Calculated properties

DFT (LDA) run on CsSbCl6 (R-3), biaxial ε∥ = +1.2%, (0001) plane finished: energy relative to the unstrained cell = 1.005 meV/atom, mean in-plane stress, positive in tension = 0.482 GPa
PET-MAD-S 1.6 (machine-learned potential) run on In2AlBSb4 (P-42m) finished: shear modulus (Hill average) = 29.00 GPa, Young's modulus (Hill average) = 73.97 GPa, elastic constant C11 = 82.08 GPa, elastic constant C12 = 41.98 GPa, elastic constant C13 = 40.33 GPa, elastic constant C33 = 84.50 GPa